First-principles data

r2SCAN+rVV10 predicts that HfZr$_4$Se$_{10}$ (space group P-3m1) has a cell parameter a of 3.781 Å, a cell length c of 30.94 Å, a D$_{calc}$ of 5.779 g/cm^3 and a mean nearest-neighbour distance of 2.687 Å.

HSE06+D3 predicts that TiP$_2$O$_6$F$_2$ (space group P-3) has a cell parameter a of 5.131 Å, a D$_{calc}$ of 2.823 g/cm^3 and a mean nearest-neighbour distance of 1.548 Å.

HSE gives NaYBi$_2$O$_6$ (space group R3) a calculated bandgap energy of 1.88 eV.

HSE03 gives CaMo$_2$O$_5$ (space group P2$_1$/m) ((100) biaxial strain, ε$_∥$ = +3%, ε$_⊥$ = 0) a strain energy of 21.78 meV atom⁻¹ and an average in-plane stress (tensile positive) of 8.217 GPa.

r2SCAN+D3(BJ) predicts that BaBi$_2$S$_3$O$_3$ (space group Cm) (remark: doubtful: it includes the strain energy of another functional's geometry) has a heat of formation of -1.04 eV atom⁻¹.

HSE gives La$_6$Al$_2$O (space group Fm-3m) (+1.5% axial strain in the [110] direction) a near-Fermi-level density of states (DOS, window half-width ≈ 0.2 eV) of 0.705 states/eV per atom, a strain energy of 1.258 meV atom⁻¹ and a uniaxial normal stress (compression negative) of 0.969 GPa.

r²SCAN predicts that Ti4CoAg (space group P4/mmm) has a cell parameter a of 2.968 Å, a cell length c of 10.73 Å, a D$_{calc}$ of 6.292 g/cm^3 and a mean nearest-neighbour distance of 2.708 Å.

GGA-PBEsol predicts that Cs$_2$SrZn$_2$Se$_4$ (space group C2/m) (remark: doubtful) has a harmonic average of the effective mass of holes over crystal directions of 0.627 m_e.

HSE12s gives Ge$_5$C (space group P3m1) a calculated bandgap energy of 0.00 eV.

HSE gives InAlMo$_2$O$_8$ (space group P-3m1) a calculated bandgap energy of 4.09 eV.

WC predicts that CdHfN$_2$ (space group I4$_1$/amd) has a frequency of the lowest Γ-point optical mode (negative values denote imaginary frequencies) of -52.71 cm^-1.

r²SCAN predicts that MgZn$_4$Te$_4$Se (space group I-4) has a harmonic average of the effective mass of holes over crystal directions of 0.282 m_e, a maximum zone-centre phonon frequency ω$_{max}$ of the modelled cell of 259.9 cm^-1 and a mixing enthalpy with respect to I-4 MgZn$_4$Se$_5$ and I-4 MgZn$_4$Te$_5$ of 19.58 meV atom⁻¹.